{"compound": "sapphire (alumina)", "system": "(O(i)–O(i)) defect complex, spin-1 center in the +2 charge state, symmetry close to C1", "method": "HSE", "total aluminum spin population [electrons]": -0.02, "total oxygen spin population [electrons]": 2.02}
{"compound": "aluminum nitride", "system": "Al(i) defect, +2 charge state, S = 1/2, near-C3v symmetry", "method": "HSE", "remark": "this charge is never the stable one", "total aluminum spin population [electrons]": 0.59, "total nitrogen spin population [electrons]": 0.41}